Computed values

We ran r2SCAN+rVV10 on SiMe3Cl adsorbed on GaAs(100)-(2×2), ending in As dimers with one H each (molecular adsorbate, areal density 0.78 nm⁻²) and found that its shortest non-bonded adsorbate Cl to surface As distance is 3.57 Å and its largest change in d(Si–Cl) from the free to the adsorbed molecule is 0.019 Å.